DFT results

Compound; Space group; Case; Functional; Remark; Result
initially clean Au(100) after adsorption of 23.8 H atoms per nm²; -; periodic surface cell, 1.34 nm² in area; rev-vdW-DF2//r²SCAN+rVV10; "a rebuilt layer, which a real surface needn't reach; r2SCAN+rVV10 missed its lab check on level shifts"; "electronic work function 5.09 eV; Φ(modified) − Φ(unmodified) -0.22 eV"
the reaction CH* → C* + H* on Al-terminated D023-ZrAl3(110); -; -; RPBE//rev-vdW-DF2; not checked against measurements; reaction energy E_rxn, non-interacting separate adsorbates 0.76 eV
Na2Si2O5 glass; -; reaction Si-O + HF → Si-F + H-O of one molecule with one Si-O bond, representative scissile bond of 1.64 Å, attacked Si center 4-fold coordinated by O, departing O 2-fold by Si with a bond angle of 130°; r²SCAN on r²SCAN+rVV10 geometries; "the same calculation in r2SCAN+rVV10 missed its lab check on reaction energies; a learned potential made the glass; other bonds change too; the search is unsure in glasses with a metal"; reaction energy ΔE referenced to the isolated molecule and the bare glass, negative if favorable 0.29 eV
a-Si2N2O slab carrying 1.7 NH2, 3.4 OH and 3.4 NH per nm² of surface; -; etch step (*N)(*O)2SiF + HF(g) → (*N)(*O)SiF2 + *OH (HF breaking the Si-O back bond, with a neighbouring group of the surface as the proton's relay), Si site, starting neighbours F 1.59 Å, O 1.62 Å, O 1.62 Å, N 1.70 Å, the 1.62 Å bond breaks, 1.18 nm² surface cell; r²SCAN+rVV10; "its edge-sharing tetrahedra may be unusually reactive; one patch of a glass that a learned potential made; one site of one small amorphous model; the surface is metastable, as it has a lower form"; change in outward dipole moment per cell from the initial surface to the adsorbed products 0.07 e Å
Al6Re intermetallic; Cmcm; stoichiometric compound; PBEsol + transition-state theory with r²SCAN vibrations; "the same calculation in r2SCAN missed its lab check on diffusion in compounds; a lower path may exist"; "activation energy for net-transport (non-tracer) diffusion of whole formula units along the a axis at 300 °C 3.80 eV; log10 of the mass-transport (not tracer) diffusion coefficient of whole formula units in cm²/s at 100 °C along the a axis -49.3; log10 of the mass-transport (not tracer) diffusion coefficient of whole formula units in cm²/s at 300 °C along the a axis -31.4; log10 of the mass-transport (not tracer) diffusion coefficient of whole formula units in cm²/s at 400 °C along the a axis -26.4"
zero-bias junction of FE Hf0.5Zr0.5O2(001) (Pca2_1) with O-terminated RuO2(100) on both sides; -; 8 cation planes thick, ordered alloy, rutile RuO2 strained to fit the film, abrupt single-domain model, polarization counted from cubic fluorite, with 1/2 O added for each outermost cation at its top interface, polarized away from the top interface; LDA on r²SCAN+rVV10 geometries; "not checked against measurements; sensitive to spin; the film became distorted at an interface; sensitive to spin in the reference capacitor; the reference film became distorted at an interface"; change in electron barrier height at the top interface relative to the stoichiometric interface 0.38 eV
MoOCl4* → MoOCl3* + Cl* on Mo(321) precovered with 7.2 CO/nm²; -; slab area 1.11 × 10⁻¹⁴ cm² per cell; harmonic transition-state theory on rev-vdW-DF2; "this method missed its lab check on clean surfaces' barriers; the layer rearranges into a higher form than its reference, and a lower one may exist; any barrier to entering the layer is left out; may be too fast, as any rise to the separated fragments isn't counted"; log10 of the reactive sticking coefficient at 300 °C, neglecting site blocking by the layer 0.0
monoclinic HfO2; -; Lu_Hf-Y_Hf, charge -1, spin 1/2, about C1 symmetry, nucleus: Lu with 7 O at 2.16 to 2.29 Å, part of the defect, 2.24 Å from the atom with the most spin; PBEsol on HSE06 geometries; "this charge is never the stable one; the isotropic part lacks core polarization"; "¹⁷⁵Lu isotropic hyperfine parameter a -20.0 MHz; anisotropic ¹⁷⁵Lu hyperfine constant b (A∥ = a + 2b) 1.27 MHz"
HfZrO4; Pc; interstitial N, net spin 1 μB at charge -2 and 0 μB at charge -3; HISS; "one charge is never the lowest (negative U); the same atoms are lower as another defect; the host also self-traps holes; such values missed their lab check"; "vertical emission energy for radiative hole capture at charge state -3 1.79 eV; vertical photoionization energy for hole emission from charge state -2 5.17 eV"
InF3(01-12); -; "ligand transfer F* + AlCl(CH3)2 → Cl* + AlF(CH3)2, which hands Cl to a top In atom (originally bonded to 6 F; already with 2 Cl in place of as many F), 1.17 nm² cell"; ωB97M-V//r²SCAN+rVV10; "not checked against measurements; the ligand ends on another atom"; E_rxn, isolated reactants to isolated products -0.24 eV
single substitutional Ag impurity in the surface plane of Ti(0001); -; -; rev-vdW-DF2; magnetic, but relaxed without spin; "Δz of Ag from the topmost clean-surface atoms (positive outward) 0.19 Å; off-site displacement of Ag 0.19 Å; d_min(Ag–Ti) 2.89 Å; QTAIM charge of Ag -1.18 e; largest atomic displacement in the host lattice 0.13 Å"
loss of one H atom from adsorbed Ni(CH2CHCH2) to the Ni(111) surface, leaving Ni(CH2CHCH)* and H*; -; -; r²SCAN+rVV10//rev-vdW-DF2; the same calculation in rev-vdW-DF2 missed its lab check; ETS − EIS, with the adsorbed reactant as initial state 0.50 eV
interstitial H in amorphous In-Si oxide (In:Si = 14:1); -; mean over samples, Fermi level at the conduction band minimum, against ½H2; HISS; "a learned potential made the glass; not checked against measurements"; "defect formation energy at the lowest-energy site, q = +1 -1.26 eV; minimum formation energy across sites in the -1 charge state, excluding non-hydride configurations at -1 0.70 eV"
rutile (TiO2); -; Fe_Ti, total spin moment of 5 μB in the -1 charge state and 4 μB in the -2 charge state; r²SCAN + one-dimensional multiphonon theory with HSE06 coupling; "depends on the cell's size; the host also self-traps holes; other routes probably dominate; depends on where the coupling is taken; such values missed their lab check badly, and real capture can be far faster"; σp (direct multiphonon, 300 K, q = -2) 1.1e-23 cm²
near-interface O vacancy with 2 N substituting for 2 adjacent O in model 2 of a-SiO2 on a-InGaZnO4; -; d_int = 2.3 Å (in a-InGaZnO4, from interface #1); DFT (r2SCAN); "one site in one model; the glass itself may hold the carrier; involves a charge at which two N have bonded as N2 or its anion; the defect moves or rebonds away from this site; an unsure charge correction; its depth differs with its charge; the same calculation in HSE06 missed its lab check"; thermodynamic charge-state transition energy (+6/+5) measured from the valence band top of amorphous InGaZnO4 1.34 eV
fluorine diffusing along a symmetric Σ3 (111)[1-10] tilt boundary in FCC rhodium; -; -; DFT (r2SCAN); this method missed its lab check; "excess energy of F on a substitutional site over the most favorable F configuration there 0.00 eV; energy of the F–vacancy pair on the Rh lattice sites above the F ground-state configuration there 0.54 eV; energy penalty for interstitial occupancy by F relative to its most stable state there 1.47 eV"
amorphous In2O3; -; O atom (neighbours In at 2.16 Å (which has 5 O), In at 2.17 Å (5 O), In at 2.21 Å (5 O), In at 2.22 Å (6 O)), defect-free, quenched sample 6; DFT (r2SCAN); "not checked against measurements; a learned potential made the glass"; O 1s binding energy shift without final-state effects, relative to the O average in the defect-free film 0.74 eV
F-43m phase of ZnTe with Na-for-Zn substitution at 6.25% of the Zn positions (doping level 1.1×10²¹ cm⁻³); -; ordered neutral dopants, lattice constants fixed at pristine r2SCAN+rVV10 values; DFT (r2SCAN); not checked against measurements; "direction-averaged linear strain of the lattice at zero stress 0.544 %; ratio of linear lattice strain to dopant concentration, ε/N 4.90 Å^3; computed lattice-strain component of ΔEg upon doping -0.084 eV"
Ti(CH3CH(CH3)O)4* → Ti(CH3CH(CH3)O)3* + CH3CH(CH3)O* on Si-terminated C54-TiSi2(111) with 7.7 Cl nm⁻² preadsorbed; -; slab area 1.82 × 10⁻¹⁴ cm² per cell; RPBE//rev-vdW-DF2; "the surface itself rearranges; an adsorbed state may be short-lived; the layer rearranges into a higher form than its reference, and a lower one may exist; may include a further rebuilding of the surface; the reactant is unbound in this method, so this means little"; ETS − EIS, with the adsorbed reactant as initial state 3.44 eV
GaN (gallium nitride); -; Ca_Ga-Mn_Ga, charge 0, spin 3/2, about Cs symmetry, nucleus: Mn with 4 N at 1.77 to 1.93 Å, part of the defect and with the most spin; r²SCAN on HSE06 geometries; not checked against measurements; nuclear quadrupole coupling constant of ⁵⁵Mn 65.3 MHz
AbC BcA-stacked HfSSe/HfS2 heterobilayer with HfSSe on top, ordered Se-Hf-S from the bottom; -; stacking sequence read from the bottom up, capital letters denote anions, lattice-matched by strain; HSE06-D3(BJ) on r²SCAN+rVV10 geometries; not checked against measurements; dipole potential step (upper vacuum relative to lower vacuum) 39.3 mV
Ni3Al intermetallic; Pm-3m; randomly placed Ni atoms on Al sites, 5.8 per 100 lattice sites, i.e. 23% of the Al sublattice, ferromagnetic initialization, static lattice, directionally averaged, two-current model; PBEsol + Kubo-Greenwood; "the extrapolation to zero broadening is over 20% unsure; spin mixing could raise it; spin-orbit coupling, which is left out, would probably raise it; functionals differ widely on it; any ferromagnetism of this host is weak, and may not be real"; "residual resistivity ρ0 39.6 μΩ cm; ratio of residual resistivity ρ0 to defect content 6.9 μΩ cm per % of sites"
CH3OH* on Ru(10-15) bearing 1.2 pre-adsorbed 1,3-cyclohexadiene (chd) molecules per nm²; -; 1.69 nm² cell, chd: 1,3-cyclohexadiene; optB88-vdW//rev-vdW-DF2; the same calculation in rev-vdW-DF2 missed its lab check on clean surfaces; surface binding energy of the adsorbate, Eb (negative if bound) -0.85 eV
solid V(acac)3; -; molecular crystal, space group P21/c; r²SCAN+rVV10//rev-vdW-DF2; "the same calculation in rev-vdW-DF2 missed its lab check on differences between like compounds; melting and decomposition are ignored; the crystal's vibrations may need more k-points"; "log10 of the 25 °C saturation vapor pressure in Pa -5.7; log10 of the 100 °C saturation vapor pressure in Pa -0.7; log10 of the 150 °C saturation vapor pressure in Pa 1.6; log10 of the 200 °C saturation vapor pressure in Pa 3.5; temperature for a sublimation pressure of 1 Torr 435 K"